Calculated properties

- orthorhombic Ba2HfO4 (space group Pbam), migration of the Ba vacancy, ion charge: 2, path: the easiest: HSE06 on a learned potential's paths diffusion barrier 0.42 eV
- beta-VO(SO4), (011)-oriented surface, terminated by half a plane of O, with S, half a plane of O and 2 O beneath: r2SCAN+U computed energy gap at the surface 1.55 eV
- UAu2In (space group Fm-3m), (111) surface, ending in half a plane of In over Au: r2SCAN meta-GGA local moment on the uranium atoms nearest the surface 2.52 μB
- tetragonal Hf4ZrC4(110) slab (space group I4/m), HfC-terminated, with C beneath and, on the other side, Zr-terminated, with HfC beneath: r2SCAN meta-GGA averaged surface energy E_surf 2.59 J m⁻², average of the principal surface stresses (mean of both faces, tension positive) 1.2 N/m
- Zn2As2O7 (space group C2/c), Cl on O's site, site 8f at 0.05 0.35 0.44: r2SCAN with HSE06 band edges (+/-) defect level above the top of the valence band 2.74 eV, (+/-) defect level below the bottom of the conduction band 1.46 eV
- monoclinic Y(SO4)(OH) (space group P2_1/c), (011)-oriented surface, terminated by O (out of SO), with O (out of YO), half a plane of H, Y (out of YO), 2 O, S (out of SO) and 2 O beneath, from the bulk band edges: r2SCAN meta-GGA electron affinity (EA) 1.35 eV
- rhombohedral Ag2Ta4O11 (space group R-3c), O vacancy, site 36f at 0.03 0.28 0.53, in equilibrium with the phases into which the crystal would decompose: r2SCAN with HSE06 band edges (remark: further charges may be stable) defect formation energy at the valence band maximum (q = +2) -1.60 eV, defect formation energy at the valence band maximum (q = +1) 1.35 eV, defect formation energy at the valence band maximum (q = 0) 3.92 eV
- wolframite-type MnMoO4(110) slab, terminated by 2 O, with MnMo beneath, from the bulk band edges: HSE06 hybrid DFT VBM depth below vacuum 7.52 eV